1T-HfS2 (space group P-3m1), Bi on S's site | r2SCAN+rVV10 with HSE06 band edges (remark: a charge may not be stable; such peaks were too low in GaN; this method missed its lab check on levels) | PL band maximum ħω_max for radiative capture of a VBM hole in charge state -1: 0.93 eV
β-Si3N4(0001) covered with NH2 (6.0 nm⁻²) and NH (6.0 nm⁻²), band of the wag of NH2 bonded to Hf and Si (the 3rd highest in wavenumber of 3 such; one mode per cell) at the reacting site before the step N-HfCl3* + N2H4 → N-HfCl2(NHNH2)* + HCl (earlier: HfCl4 binds at N-H and loses Cl as HCl), in-plane cell area of 1.5 nm² | PBEsol (remark: such values missed their lab check in r2SCAN+rVV10; less sure, as it couples to atoms that were held) | harmonic frequency: 701 cm-1
Hf1 O2 (space group Pca21), N_O center, O site with Hf coordination number 3 and average bond distance 2.10 Å, supercell moment 0 μB for charge +1, 1 μB for charge 0 | DD-r2SCAN | mass-weighted atomic displacement between the relaxed +1 and 0 charge states: 6.13 amu^½ Å | largest atom displacement on changing charge state, +1/0: 0.83 Å
alpha-Al2O3 (space group R-3c), Ca on Al's site next to Cl on O's site, charge +1, spin 1/2, about C1 symmetry, nucleus: Al with 6 O at 1.85 to 1.97 Å, 1.87 Å from the atom with the most spin | PBEsol on HSE06 geometries | net unpaired spin inside the atomic Voronoi polyhedron: -0.003 electrons
initially clean TiO2-ended tetragonal SrTiO3(001) slab in which 0.8 O nm⁻² have each been replaced by 2 Cl, reaction O(surface) + Cl2(g) → 2 Cl(surface) + 1/2 O2(g), surface area of 1.21 nm² per cell | HSE06//r2SCAN+rVV10 (remark: not checked against measurements) | ΔE_r averaged over coverage from 0 to this value: -1.28 eV
the first transition state in the aqueous cleavage of the Si-O bond of SiH(GeH3)2-OH (a cluster model of SiGe) by OH⁻, 3 further explicit waters, etchant at 1 mol/L, associative path; at this point: Si-O forms | ωB97M-V/SMD//B3LYP-D4 | Wiberg bond index (WBI) for the Si-O bond to the departing group: 0.74 | central Si atomic charge (IAO): 0.79 e | IAO charge on the leaving O: -0.90 e | Si-O Wiberg bond order (forming bond): 0.12
HfO2 on SiO2/Si(001), O vacancy (charge +2; 4.5 Å into the amorphous HfO2 from the SiO2/HfO2 interface nearest the channel's upper face; nearest its centre are O at 1.8 Å, O at 2.0 Å and O at 2.1 Å) in a stack | PBEsol on HSE06 geometries (remark: atoms' shifts narrowly missed their lab check; one small model of the interface; includes a wider rearrangement of the stack) | defect-induced initial-state O 1s core-level shift for one atom 1.8 Å from the defect center: 0.02 eV | defect-induced initial-state O 1s core-level shift for one atom 2.0 Å from the defect center: -0.54 eV | defect-induced initial-state O 1s core-level shift for one atom 2.1 Å from the defect center: -0.09 eV | defect-induced initial-state Hf 4f core-level shift for one atom 2.2 Å from the defect center: -0.15 eV | defect-induced initial-state Hf 4f core-level shift for one atom 2.3 Å from the defect center: -0.42 eV | defect-induced initial-state Hf 4f core-level shift for one atom 2.5 Å from the defect center: -0.26 eV
ordered Hf0.5Zr0.5O2 (space group Pc), Sc_Hf-V_O associate, polar orthorhombic phase, Hf and Zr in alternate (001) planes, charge -1, on the O site with 2 Hf at 2.13 to 2.25 Å and 2 Zr at 2.13 to 2.26 Å, atom: Sc with 6 O at 2.06 to 2.25 Å, part of the defect | r2SCAN (remark: the vacancy's electrons may be shared out unevenly) | Sc Bader charge q (ground state): 2.06 e
heavily doped InSb (F-43m) with 1.56% substitution of In by Be ([Be] = 2.3×10²⁰ cm⁻³), periodic impurity array (q = 0), undoped r2SCAN+rVV10 latt. params., w/o SOC | TASK on r2SCAN geometries (remark: the same calculation in HSE06 missed its lab check) | calculated ΔE_g on doping (host-like band edges): 0.015 eV
amorphous In-Ga-Zn-O (In:Ga:Zn = 10:1:1), O atom (bonded to 4 In; 3.95 Å from the defect) at an O vacancy holding one H (charge +1; as H on metal; the missing O was bonded to 1 In, 1 Ga and 1 Zn; nearest metals Ga at 1.8 Å, Zn at 2.0 Å, In at 2.2 Å, In at 3.3 Å and In at 3.7 Å) | LAK on r2SCAN geometries (remark: such values missed their lab check; a learned potential made the glass; the structure isn't a minimum in HSE06) | C_Q (e²qQ/h) of ¹⁷O: -3.51 MHz
initially bare 4H-SiC(11-20), after adsorbing 1.9 I per nm², reaction HI(g) → I(surface) + 1/2 H2(g), 1.07 nm² cell | r2SCAN+rVV10 (remark: this method missed its lab check on metals) | ΔE_r averaged over coverage from 0 to this value: -1.53 eV
vacant O site with NH introduced, near the interface of amorphous Al2O3 on amorphous SiO2, 0.6 angstroms inside the Al2O3 (amorphous) from interface 1 | r2SCAN (remark: one site in one model; not checked against measurements) | ΔE_pass vs. gas-phase N2 and H2 molecules, negative if exothermic, E_F at the mid-gap of a-Al2O3: -2.68 eV | energy change on passivating with NH3 and liberating H2 (negative if exothermic), E_F at mid-gap of amorphous Al2O3: -1.69 eV
diffusive transport of rhenium in the bulk of ruthenium | r2SCAN (remark: this method missed its lab check) | substitutional Re energy relative to the most stable Re site there: 0.00 eV | energy of the Re–vacancy pair on the Ru lattice sites above the Re ground-state configuration there: 2.83 eV
borophosphosilicate glass with a 3:2:14 molar ratio of boron to phosphorus to silicon (model composition Si28B6P4O75), reaction P-O + HBr → P-Br + H-O of one molecule with one P-O bond, at one 1.58 Å bond picked as typical, with the attacked P bonded to 4 O, and the leaving O to 1 B and 1 P at an angle of 140° to the bond, with the molecule beside it, before it reacts | r2SCAN+rVV10 (remark: the glass is a bond-switching model) | P–O distance for the scissile bond (attacked to departing atom): 1.55 Å | P(attacked)–Br(molecule) distance: 3.64 Å | distance between the attacking molecule's bromine and the transferring hydrogen: 1.56 Å | interatomic distance between the departing O and the migrating H: 3.22 Å
Si(100)-(2×1), with one NH2 and one H on each dimer, and every NH2 on the same side of the row, band of the rock of NH2 bonded to Si (2 modes per cell) at the reacting site before the step N-H* + Hf(NEtMe)4 → N-Hf(NEtMe)3* + HNEtMe, 1.2 nm² cell | PBEsol (remark: not checked against measurements; rough, from few k-points) | in-plane infrared intensity I_x + I_y per cell: 210 km/mol
a-In-Zn-O (cation ratio In:Zn = 5:1), O atom (bonded to 3 In and 1 Zn; 3.82 Å from the defect) at interstitial H (charge -1; as H on metal; nearest metals In at 1.9 Å, In at 1.9 Å, In at 3.2 Å, In at 3.2 Å and In at 3.5 Å) | LAK on r2SCAN geometries (remark: such values missed their lab check; a learned potential made the glass; usually not the lowest form at this charge; includes a lasting rearrangement of the glass) | C_Q (e²qQ/h) of ¹⁷O: -1.93 MHz